{"formula": "V", "sg": "Pmma", "case": "(210) surface, ending in V over V", "experiment": "V (Im-3m): work function = 4.44 eV (contact potential)", "xc": "r2SCAN", "work function φ [eV]": 4.83}
{"formula": "Si0.933Ir0.067C", "sg": "F-43m", "case": "random alloy", "xc": "r2SCAN", "energy of mixing [meV per atom]": 83.9, "interaction parameter Ω [eV per shared site]": 2.696, "mass per unit volume [g/cm3]": 4.03, "(V − V_Vegard)/V_Vegard [%]": 0.6}
{"formula": "Cd3Te4Zn", "sg": "P-43m", "case": "Vac(Cd)⁰, μ_Cd at the Cd-rich limit", "xc": "r²SCAN+rVV10", "E_f [eV]": 2.71}
{"formula": "O12Pb4TiZr3", "sg": "Cm", "case": "Vac(O), position 2a, x/a = 0.2, y/b = 0, z/c = 0.1", "xc": "r²SCAN with HSE06 band edges", "remark": "further charges may be stable; The perfect crystal gains by a distortion that a defect or a carrier set off in another calculation, so it is probably unstable at 0 K, and these numbers are for the undistorted form", "zero-phonon line for hole capture in charge state 0 [eV]": 2.70, "structural relaxation energy after a defect of charge 0 captures a hole [eV]": 0.69, "mean phonon energy ħω for hole capture at q = 0 [meV]": 47, "lower bound to the Huang-Rhys S factor for hole capture at a centre in charge state 0": 14.7, "classical hole capture barrier from the configuration coordinate diagram (initial charge 0) [eV]": 1.45, "PL band maximum ħω_max for radiative capture of a VBM hole in charge state 0 [eV]": 2.01}
{"formula": "GaLa3Se7Zn", "sg": "P6_3", "case": "Mg(La)", "xc": "r²SCAN+rVV10 with HSE06 band edges", "remark": "further charges may be stable", "(0/-) charge transition level above the VBM [eV]": 0.45, "(0/-) charge transition level below the CBM [eV]": 2.00}
{"formula": "(Nb0.9375Fe0.0625)2O5", "sg": "C2/c", "case": "statistically disordered mixed crystal", "xc": "HSE06", "calculated VBM–CBM gap [eV]": 2.39}
{"formula": "B2BaSe6", "sg": "Cmce", "case": "P(Se), at (x, y, z) = (0.21, 0.19, 0.59), Wyckoff 16g", "xc": "r²SCAN with HSE06 band edges", "(+/0) charge transition level above the VBM [eV]": 0.74, "(+/0) charge transition level below the CBM [eV]": 1.97, "(0/-) charge transition level above the VBM [eV]": 1.15, "(0/-) charge transition level below the CBM [eV]": 1.57}
{"formula": "AlAsCuO5(10-2) surface", "sg": "P2_1/c", "case": "O termination above O, from the bulk band edges", "xc": "r2SCAN", "electron affinity [eV]": 5.41}
{"formula": "O5TaV", "sg": "P2_1/c", "case": "Ta(i)", "xc": "r²SCAN with HSE06 band edges", "remark": "further charges may be stable", "PL band width W(300 K) for hole capture by the +4 state [eV]": 0.78}
{"formula": "NiCr2S4", "sg": "C2/m", "case": "(20-1) surface, ending in S over Cr, from the bulk band edges", "xc": "HSE06", "electron affinity [eV]": 4.68}
{"formula": "CCr2La2Si2", "sg": "I4/mmm", "xc": "r²SCAN+rVV10", "nearest-neighbour Cr–C distance [Å]": 2.00, "nearest-neighbour Cr–Si distance [Å]": 2.53, "nearest-neighbour La–C distance [Å]": 2.70}
{"formula": "AlGeO3", "sg": "P-31m", "case": "Vac(Al)", "xc": "r²SCAN with HSE06 band edges", "emission linewidth at 300 K for electron capture by the -2 charge state [eV]": 0.62}
{"formula": "wurtzite GaN", "case": "Li(Ga)–F(i) pair", "xc": "HSE06", "remark": "Li_Ga–F_i(+1) can rearrange into a lower defect; Li_Ga–F_i can rearrange into a lower defect; another spin is within 0.1 eV", "magnetic moment (q = +1) [μB]": 0}
{"formula": "TiTaC2", "sg": "R-3m", "case": "Ta and Ti on each other's sites, charge: 0", "xc": "r2SCAN", "antisite pair formation energy (nearby sites) [eV]": -0.06}
{"formula": "O24P6SSr10", "sg": "P-3", "case": "Vac(P)⁰, μ_P at the P-rich limit", "xc": "r2SCAN", "E_f [eV]": 13.17}
{"formula": "Br5Sn2Tl(101) surface", "sg": "I4/mcm", "case": "half a layer of Br termination above Br and Sn, from the bulk band edges", "xc": "HSE06", "electron affinity [eV]": 3.76}
{"formula": "Ge4Se3Te", "sg": "R3m", "case": "Vac(Se)⁰, μ_Se at the Se-rich limit", "xc": "r²SCAN+rVV10", "change in total magnetic moment [μB]": 0.0}
{"formula": "AsSb3Sn2Zn2(001) surface", "sg": "C2", "case": "half a layer of Sb termination above Zn", "xc": "r²SCAN+rVV10", "isotropic surface stress f (tensile positive) [N/m]": 1.3}
{"formula": "Hg2STe(100) surface", "sg": "P-4m2", "case": "HgTe termination above HgS and, on the other side, HgS termination above HgTe", "xc": "r²SCAN+rVV10", "mean surface excess energy per unit area [J m-2]": 0.27, "mean tensile surface stress τ (in-plane average) [N/m]": 0.3}
{"formula": "MnNb3S6", "sg": "P6322", "case": "(10-10) surface, ending in half a plane of Nb2S4 over MnNb2S4", "xc": "r2SCAN", "atom-projected moment m of the Mn atoms closest to the surface [μB]": 4.00}
{"formula": "Gd2S3-type Y2O3", "sg": "Pnma", "case": "S on O's site, site 4c at 0.03 0.25 0.39", "xc": "DD-RSH-CAM", "remark": "further charges may be stable", "(4+/2+) charge transition level above the VBM [eV]": 2.00, "(4+/2+) charge transition level below the CBM [eV]": 3.38, "(2+/0) charge transition level above the VBM [eV]": 2.14, "(2+/0) charge transition level below the CBM [eV]": 3.24}
{"formula": "As2BaO8V(110) surface", "sg": "P2_1/c", "case": "Ba termination above O", "xc": "r²SCAN+U", "offset of occupied surface levels above the VB edge [eV]": 0.17, "depth of empty surface states below the conduction band minimum [eV]": 0.25, "isotropic surface stress f (tensile positive) [N/m]": 0.1}
{"formula": "In2S4Sr", "sg": "Fddd", "case": "Vac(In), Wyckoff position 32h (0.09, 0, 0.95)", "xc": "r²SCAN+rVV10 with HSE06 band edges", "remark": "further charges may be stable", "(-/2-) charge transition level above the VBM [eV]": 2.04, "(-/2-) charge transition level below the CBM [eV]": 1.17, "(2-/3-) charge transition level above the VBM [eV]": 2.12, "(2-/3-) charge transition level below the CBM [eV]": 1.10}
{"formula": "Fe2O4Y", "sg": "R-3m", "xc": "r2SCAN", "nearest-neighbour Fe–O distance [Å]": 1.95, "nearest-neighbour Y–O distance [Å]": 2.27}